Computed values

Q: What does r2SCAN+rVV10 give for CsRb2TlSe2 (Pmn21)?
A: The shear modulus G is 5 GPa and the Young's modulus of elasticity is 13 GPa.

Task: estimate the DFT-r2SCAN result for C14 YOs2 (P63/mmc).
Answer: shear modulus G 50 GPa and Young's modulus of elasticity 138 GPa

Task: estimate the r2SCAN+rVV10 result for V$_5$As$_3$ (Pnma) (nonmagnetic calculation).
Answer: shear modulus G 57.1 GPa and Young's modulus of elasticity 154 GPa

Task: estimate the DFT-r2SCAN result for Ni$_6$Ge$_2$As (P-62m) (nonmagnetic calculation).
Answer: shear modulus G 40 GPa and Young's modulus of elasticity 111 GPa

Q: What does DFT-r2SCAN give for half-Heusler HfPtSn?
A: The shear modulus G is 74 GPa and the Young's modulus of elasticity is 190 GPa.

Task: estimate the r2SCAN+rVV10 result for BaAgF4 (I4/mcm).
Answer: shear modulus G 17 GPa and Young's modulus of elasticity 46 GPa

Task: estimate the DFT-r2SCAN result for Pt2RhGe (Fmmm).
Answer: shear modulus G 49 GPa and Young's modulus of elasticity 138 GPa

Q: What does DFT-r2SCAN give for CaIr4Be2Zn2 (I4/mmm)?
A: The shear modulus G is 57.7 GPa and the Young's modulus of elasticity is 149 GPa.